According to PET-OMAD-S (machine-learned potential), platinum monosulfide [P4₂/mmc] (under biaxial strain of +1% in the (100) plane) has a softest optical mode frequency at q = 0 (negative if unstable) of 101.6 cm-1. According to LDA, Bi₂CdS₄ [I4̄2d] (at 6 GPa) has a computed minimum direct band gap of 1.070 eV. According to GGA-PBEsol, Al2AsSb [P-4m2] (-2% uniaxial strain along [110]) has a mean atomic volume of 25.7 Å3/atom. At the WC level, Co₂In [P6₃/mmc] (at 16 GPa) shows a net magnetization of 0.61 μ_B/atom.